Simulation summary

formula	space group	system	theory	remark	result
IrCo5Ni	I4mm	(100) surface, 3.8 Å film	DFT (r2SCAN)	-	work function 4.38 eV
InAlSe₃	Cmc2₁	neutral selenium on the aluminum site (Se_Al), supercell size: 30 atoms	r2SCAN+D3(BJ)	-	mean outward shift of the defect site's first shell of neighbours 0.172 Å; largest shift of a host atom 0.585 Å
VMo₂NbSe₈	P-6m2	chlorine substituting for selenium (Cl_Se) (site 4 of 4), 1 in every 24 substituted	rVV10	doubtful	density of states within about 0.4 eV of the Fermi level 0.326 states/eV per atom; spin polarisation near the Fermi level -13.84 %; net spin moment of the cell 2.775 μB
SnGe2As4	P-42m	In substituting for Ge, 1 in 8	DFT (PBEsol)	doubtful	substitution energy 0.18 eV